First-principles data

| compound | system | method | remark | result |
|---|---|---|---|---|
| isolated neutral Mg–Rb atom pair | lowest electronic state found, relative to the separate atoms | scalar-relativistic LDA | not checked against measurements | pair interaction energy at an interatomic distance of 3 Å 0.197 eV; pair interaction energy at an interatomic distance of 3.25 Å -0.048 eV; pair interaction energy at an interatomic distance of 3.5 Å -0.170 eV |
| 4H-CSi | Pd-on-Si substitution (PdSi), in its lowest form at each charge | DD-r2SCAN | not checked against measurements | lowest principal value of the force dipole tensor at defect charge q = 0 (positive when it dilates the crystal) 4.1 eV; second-largest principal component of the elastic dipole tensor for charge state 0 (positive if the defect expands the lattice) 11.7 eV; maximum eigenvalue of the elastic dipole tensor Pij for q = 0 (positive = expansive) 12.4 eV |
| slab model of the orthorhombic Pca21 HfO2 (001) surface (free-standing, 6 cation layers) | polar axis c, with 1 × (O replaced by 2 Cl) on each face per 26 Å² cell, faces named by its polarization as cut | r2SCAN+rVV10 | not checked against measurements; the film left that phase as it relaxed, and what it became depends on the search | mean bond length of Cl bound to 1 cation (at the polarization's positive face) 2.37 Å; mean Bader charge of Cl bound to 1 cation (at the polarization's positive face) -0.62 e; mean M–(μ_2-Cl) bond distance on the face with positive bound charge 2.53 Å; average Bader charge of 2-fold coordinated Cl on the positive polar surface -0.65 e; mean M–(μ_2-O) bond distance on the face with positive bound charge 1.93 Å; average Bader charge of 2-fold coordinated O on the positive polar surface -1.21 e |
| dissociation of adsorbed CHCC into adsorbed CH and C2 on the Si-terminated NbSi2(10-12) surface | - | harmonic transition-state theory on rev-vdW-DF2 | this method missed its lab check on barriers; the surface itself rearranges | base-10 logarithm of the forward reaction rate constant in s⁻¹ at 200 °C -1.5; base-10 logarithm of the forward reaction rate constant in s⁻¹ at 300 °C 1.0; base-10 logarithm of the forward reaction rate constant in s⁻¹ at 400 °C 2.7 |
| a-SiO2 with an OH site density of 4.1 sites/nm² | reaction Ru(tmm)(CO)3 → Ru(tmm)(CO)2* + CO (Ru(tmm)(CO)3 = tricarbonyl(trimethylenemethane)ruthenium) at a full inhibitor layer of trimethoxy(phenyl)silane (bound by SiPh(OMe)3 + H* → SiC8H11O2* + CH4O; 2.1 per nm²), 1.45 nm² cell | r2SCAN+rVV10 | not checked against measurements; one patch of a glass that a learned potential made; the slab has a lower form | transition-state level, with the zero of energy at the separated reactants 1.76 eV; activation energy from the adsorbed state 2.44 eV; change in transition-state energy on inhibition, inhibited minus uninhibited, most favourable site on each surface 0.73 eV; final-state energy with products adsorbed, relative to reactants at infinite separation 1.43 eV; net reaction energy with reactants and products at infinite separation 1.62 eV |
| interstitial hydrogen in amorphous indium gallium zinc oxide (In:Ga:Zn = 2:1:2) | - | HISS | a learned potential made the glass; not checked against measurements; leaves out levels buried in the valence band; some of its traps are shallow in r2SCAN, and may ionise in a larger cell | standard deviation over sites of the filled Kohn-Sham defect level (charge -1, as a hydroxyl beside two trapped electrons) 0.53 eV |
| the gas-phase abstraction Ru(PhEt)(chd) + H → Ru(cyclo[C(CHCH3)CHCHCHCHCH])(chd) + H2 | PhEt: ethylbenzene, chd: 1,3-cyclohexadiene | ωB97M-V//ωB97X-D3(BJ) | this method missed its lab check on transition metals' reaction enthalpies | heat of reaction ΔH at 298 K -52.8 kJ/mol; ΔGr at 1 bar and 100 °C -61.8 kJ/mol; ΔGr at 1 bar and 200 °C -64.6 kJ/mol; ΔGr at 1 bar and 300 °C -67.6 kJ/mol; ΔGr at 1 bar and 400 °C -70.7 kJ/mol |
| tetragonal (P42/nmc) Hf0.5Zr0.5O2 co-doped with Gd on 6.25% and Ge on 3.12% of the cation sites, with compensating vacancies on 1.56% of the O sites | stress-free, one quasi-random Zr15Hf14Gd2GeO63 cell | r2SCAN+rVV10 | - | V/N_cation 33.45 Å³ |
| isolated neutral K–Ag atom pair | lowest electronic state found, spin-unrestricted | scalar-relativistic r2SCAN | - | Nα − Nβ at R = 2.4 Å 0.00 |
| CH3–Si(111) with one CH3 on every atop site | band of the antisymmetric deformation of CH3 bonded to Si (18 modes per cell), 1.2 nm² cell | r2SCAN+rVV10 | - | harmonic wave number of the lowest-energy mode in the band 1433 1/cm; max. harmonic freq. in the band 1462 1/cm |
| SiBrCl2 adsorbed on Si-terminated hexagonal MoSi2(10-11) | - | optB88-vdW//rev-vdW-DF2 | the same calculation in rev-vdW-DF2 missed its lab check | formation energy referenced to gas-phase HCl, SiH4, HBr and H2 -3.23 eV |
| N on O's site in amorphous In-Ga-Zn oxide (In:Ga:Zn = 3:1:2) | at an O site originally bonded to In at 2.10 Å, In at 2.18 Å, In at 2.21 Å, In at 2.27 Å | DFT-r2SCAN | a learned potential made the glass; not checked against measurements, and a related check on crystals missed; a single hole may be bound too weakly; one site in one model; includes a lasting rearrangement of the glass | correlation energy U 0.06 eV |